DFT-r2SCAN gives Mg_Ni at the Σ3 (112)[11̄0] STGB in CsCl-type NiAl (solute on the most highly compressed Ni site, 0.80 nm² of boundary per solute atom) (remark: not checked against measurements) a segregation energy from substitutional solution in the NiAl bulk (negative when the solute is bound) of 0.18 eV.